DFT results

| Formula | Symmetry | Case | Functional | Remark | Result |
|---|---|---|---|---|---|
| amorphous InGaO_x (In/Ga = 1/1) | - | O atom (bonded to 2 In and 2 Ga at 1.91 to 2.44 Å), defect-free, quenched sample 6 | HSE06 on r2SCAN geometries | such values missed their lab check; a learned potential made the glass; the sign means little, as η is near 1 | nuclear quadrupole coupling constant C_Q of ¹⁷O -2.36 MHz |
| amorphous Ga-Zn oxide (Ga:Zn = 1:2) | - | Ga atom (with a share of the trapped electrons; neighbours O at 1.90, 1.93 and 1.98 Å; nearest metal Zn at 2.46 Å; 1.5 Å from the defect) at an O vacancy (charge 0; the missing O was bonded to 1 Ga and 2 Zn; nearest metals Ga at 1.5 Å, Zn at 1.5 Å, Zn at 1.9 Å, Ga at 3.0 Å and Zn at 3.3 Å) | r²SCAN | a learned potential made the glass | change in atomic-sphere s occupancy Δns (same atom, with the defect minus without) 0.12 |
| zinc-blende gallium arsenide | - | Co-on-Ga substitution, charge -1, spin 3/2, about Td symmetry, nucleus: As with 1 Co at 2.42 Å and 3 Ga at 2.43 Å, 2.42 Å from the atom with the most spin, mean of 4 alike | DD-PBE0 on HSE06 geometries | - | eQV_zz/h at the ⁷⁵As nucleus -67.7 MHz; integrated spin magnetization in the atom's Voronoi volume 0.067 electrons |
| protonolysis reaction InCl3 + CH3CH(CH3)OH → In(CH3CH(CH3)O)Cl2 + HCl in the gas phase | - | - | ωB97X-D3(BJ) | - | entropy change of the reaction at 298 K and 1 bar -25.9 J/(mol K); ΔZPE_rxn -11.2 kJ/mol |
| reaction Cu(CF2C(O)CHC(CF3)O)(cod)* → Cu(cod)* + CF2C(O)CHC(CF3)O* on Al/Cu-terminated η2-CuAl(001) (axes b < c < a) | - | cod: 1,5-cyclooctadiene | harmonic transition-state theory on RPBE//rev-vdW-DF2 | - | base-10 logarithm of the forward reaction rate constant in s⁻¹ at 200 °C 13.0; base-10 logarithm of the forward reaction rate constant in s⁻¹ at 300 °C 13.1; base-10 logarithm of the forward reaction rate constant in s⁻¹ at 400 °C 13.1; common logarithm of the rate constant of the back reaction in s⁻¹ per site, at 300 °C and unit coverages 4.8 |
| Cu-doped CdTe (F-43m, 9.0×10²⁰ cm⁻³, 6.25% of Cd sites substituted) | - | periodic array of neutral dopants, at the undoped r2SCAN+rVV10 lattice, no spin-orbit coupling | HSE06 on r2SCAN geometries | not checked against measurements; unreliable, as the coarse k-mesh may polarize the carriers falsely | total spin moment per impurity 1 μB; Cu local moment 0.12 μB; magnetic moment on the atoms neighboring Cu 0.36 μB |
| InF3(01-12) facet | - | ligand transfer F* + HCOOH → HCOO* + HF, which hands HCOO to a top In atom (originally bonded to 6 F), 1.17 nm² cell | ωB97M-V//r2SCAN+rVV10 | not checked against measurements | adsorption energy before reaction (negative if bound) -1.10 eV; energy of the adsorbed products relative to the separated reactants, before desorption -0.36 eV; overall reaction energy for the lowest-energy surface structure found, separated reactants to separated products -0.65 eV |
| AlN (P63mc) with Ge on 2.78% of the Al sites (1.3×10²¹ cm⁻³) | - | periodic array of neutral dopants, at the undoped r2SCAN lattice, no spin-orbit coupling | r²SCAN | not checked against measurements | total spin moment per impurity 1 μB; Ge local moment 0.25 μB; magnetic moment on the atoms neighboring Ge 0.45 μB |
| wurtzite gallium nitride | P6_3mc | N vacancy adjacent to a Sn-on-Ga substitution, charge +1, spin 1/2, about C1 symmetry, nucleus: Ga with 4 N at 1.93 to 1.95 Å, 3.13 Å from the atom with the most spin | r2SCAN on HSE06 geometries | the isotropic part lacks core polarization; in a test radical the isotropic part was over 25% off the all-electron value | isotropic hf interaction constant a of ⁶⁹Ga 58.0 MHz; axial hyperfine coupling constant b of ⁶⁹Ga (with A∥ = a + 2b) 2.77 MHz |
| amorphous Ga-Zn oxide (Ga:Zn = 2:1) | - | O atom (bonded to 3 Ga; 3.81 Å from the defect) at interstitial H (charge -1; as H on metal; nearest metals Zn at 1.7 Å, Ga at 1.7 Å, Ga at 3.2 Å, Ga at 3.3 Å and Ga at 3.4 Å) | r²SCAN | not checked against measurements; a learned potential made the glass; usually not the lowest form at this charge; includes a lasting rearrangement of the glass; without the cell's charged background, about 0.2 eV higher per unit of positive charge; with the core hole its sign may differ | O 1s BE shift (initial state only) vs. mean O BE of the defect-free film 0.33 eV; defect-induced initial-state shift in the O 1s binding energy of the same atom -0.04 eV |
| shorted MIM capacitor with a wurtzite GaN(0001) layer and SrRuO3(001) electrodes (RuO2 termination) | - | 8 cation planes thick, cubic perovskite SrRuO3 strained to fit the film, single domain | RPBE on r2SCAN+rVV10 geometries | the same calculation in HSE06 missed its lab check; an electrode reconstructed; an interface reacted; a band edge may be pinned at the Fermi level; in GaN, electron barriers came out too high and hole barriers too low | Φn (P pointing away from the interface) 1.35 eV; electron Schottky barrier height with polarization pointing toward the interface 0.24 eV; hole Schottky barrier height with polarization pointing away from the interface 0.68 eV; depth of the valence-band maximum below the electrode Fermi level (P toward the interface) 1.79 eV |
| cubic Y2O3 | Ia-3 | Ni on Y's site, on the Y site with 6 O neighbours at a mean 2.28 Å, net spin 1 μB at charge -2 and 0 μB at charge -3, in a metastable form at charge -2 | HISS | it has rearranged away from the named sites; a lower electronic state was found; such barriers missed their lab check, and real ones can be far lower | classical activation energy for electron capture at charge -2, from the CC diagram 0.21 eV; Eb (Marcus), electron capture, q = -2 0.20 eV |
| MoO2F2* dissociation to MoOF2* + O* on NH/Mo(110) with 10.7 NH species/nm² | - | 1.12 nm² cell | RPBE//rev-vdW-DF2 | the barrier may be too high, as the path starts above the reactants' lowest state; the saddle has no imaginary mode on a rigid slab; the layer rearranges into a higher form than its reference, and a lower one may exist; the saddle is mainly another motion than the bond's breaking | transition-state energy referenced to the vapour-phase reactant -0.13 eV |
| polar orthorhombic Hf0.25Zr0.75O2 (space group 29) with cation-site Al at 6.25% and compensating O vacancies on 1.56% of the O sublattice | - | stress-free, one quasi-random Zr23Hf7Al2O63 cell | LDA | - | mean static relative permittivity at constant strain 28.1; εa at fixed strain (static, long axis) 21.0; ε22^S (static) 26.8; static dielectric constant along the polar c axis at fixed strain 36.4 |
| pristine TiN(100) | - | C atom (in C3H7O; bonded to H, O and 2 C) of the adsorbed product of the step Ti(OiPr)4 → Ti(OiPr)3* + OiPr*, coverage 0.86 per nm² | r2SCAN ΔSCF on r2SCAN+rVV10 geometries | not checked against measurements; not fully relaxed in its magnetic state; the product may have lower forms | initial-state part of the C 1s shift (relative to C bonded to H, O and 2 C in gaseous Ti(OiPr)4, after adding the adsorbate-free surface's work function) 0.26 eV |
| IM2 in aqueous acid hydrolysis (H3O⁺) of the Ge–O bond of the GeO2 model cluster Ge(OGeH3)2(OH)–OGeH3 | - | 3 further explicit waters, etchant at 1 mol/L, associative path; at this point: adduct | ωB97M-V/SMD//B3LYP-D4 | - | Wiberg bond order between the central Ge and the leaving O 0.79; IAO atomic charge at the Ge centre 1.72 e; IAO charge q(O) of the leaving atom -0.93 e |
| (010) 180° domain wall in orthorhombic Pca21 ZrO2 | - | with the tetragonal pattern reversed and the polar layers in register, which is locally Pbca, strained across the polar axis by 0% along a and -3% along b | HSE06 on r2SCAN+rVV10 geometries | not checked against measurements | domain-wall energy -42.7 mJ/m²; barrier for the whole wall to move one step, with oxygen staying in its cation tetrahedron 490.7 mJ/m² |
| In-Ga-Zn oxide (amorphous, 2:3:1 metal atomic ratio) | - | O atom (bonded to 2 In and 2 Ga; 3.05 Å from the defect) at interstitial H (charge -1; as a hydroxyl; nearest metals Ga at 2.4 Å, Ga at 2.5 Å, In at 2.6 Å, Ga at 2.8 Å and In at 3.2 Å) | LAK on r2SCAN geometries | such values missed their lab check; a learned potential made the glass; the structure isn't a minimum in HSE06; metals trap two of the electrons, and in HSE06 such forms are almost never as stable as charge +1 | nuclear quadrupole coupling constant C_Q of ¹⁷O 2.21 MHz |
| 4H-silicon carbide | - | Mo interstitial, 4H polytype, charge +2, spin 1, about Cs symmetry, nucleus: Si with 4 C at 1.77 to 2.07 Å and 1 Mo at 2.20 Å, 2.2 Å from the atom with the most spin | r2SCAN on HSE06 geometries | the ground state is unsure | integrated spin magnetization in the atom's Voronoi volume 0.020 electrons |
| Mo-doped MgZnO2 (Pmc2₁) with 3.12% of the Zn sites replaced by Mo (6.6×10²⁰ cm⁻³) | - | ordered alloy, periodic array of neutral dopants, at the undoped r2SCAN lattice, site symmetry 1, no spin-orbit coupling | LAK on r2SCAN geometries | not checked against measurements; another form is close in energy, and other methods may prefer it | computed center energy of the second-lowest majority-spin in-gap band relative to Ev 2.56 eV; computed E_min − E_VBM of the second-lowest majority-spin impurity band in the gap 2.53 eV; computed upper edge of the second-lowest majority-channel impurity band within the gap, above the valence-band edge 2.57 eV; filling fraction of the second-lowest in-gap impurity band in the majority-spin channel 100 %; fraction of the second-lowest majority-spin impurity band in the gap localized on Mo 69 %; 2nd-lowest majority-spin in-gap IB weight on Mo's neighbors 22 % |
| orthorhombic disilicon dinitride oxide (Si2N2O) | Cmc2_1 | B-on-Si substitution adjacent to an Al-on-Si substitution, charge +1, spin 3/2, about C1 symmetry, nucleus: B with 1 O at 1.43 Å and 3 N at 1.54 to 1.66 Å, part of the defect, 1.59 Å from the atom with the most spin | PBEsol on HSE06 geometries | the sign means little, as η is near 1 | CQ(¹¹B) -0.62 MHz |
| CoCp(CO)2 adsorbed on aminated monoclinic HfO2(001), with 3.8 bridging NH2 and 3.8 bridging OH per nm² | - | coverage 0.95 per nm², intact | r2SCAN+rVV10 | not checked against measurements; the surface is metastable, as it has a lower form; at best metastable, as a reacted form is lower in r2SCAN+rVV10 | electronic adsorption energy ΔE_ads, exothermic negative -0.75 eV |
| Ga on Hf's site near the interface of amorphous HfO2 on amorphous In3GaZn2O8 | - | 1.2 Å into the amorphous HfO2 from interface 2, at a site bonded to 6 O | HSE | one site in one model; a metastable level; this method missed its lab check; includes rebonding | vertical transition level relative to the a-In3GaZn2O8 valence band maximum, q = 0 → -1 2.82 eV; Franck-Condon shift in the final state of the 0 → -1 charge transition 1.56 eV; offset ΔQ of the potential energy minima in the configuration coordinate diagram, 0/-1 16.4 amu^½ Å |
| (101) surface of α-cristobalite SiO2 with a single-silanol density of 4.9 nm⁻² | - | C atom (in C6H19GaHfN3O2; bonded to 3 H and N; one of 6 alike) of the adsorbed product of the step Ga-O-H* + Hf(NMe2)4 → Ga-O-Hf(NMe2)3* + HNMe2 (earlier: GaMe3 binds at O-H and loses Me as CH4, then H2O replaces the grafted group's Me with OH, releasing CH4 (twice)), coverage 0.61 per nm² | HSE06 ΔSCF on r2SCAN+rVV10 geometries | not checked against measurements; the product may have lower forms | core-level C 1s binding-energy shift relative to C bonded to 3 H and N in gaseous Hf(NMe2)4, a mean over 8 such atoms 0.27 eV |